With HSE06, we obtain for PbCu₃S₂Se₂ (Fmm2, orthorhombic) a ΔE_f of -0.26 eV/atom.
Calculations on MgCd4SSe4 (R3m) with PET-OMat-S (machine-learned potential) yield a ΔE_f of -0.75 eV/atom.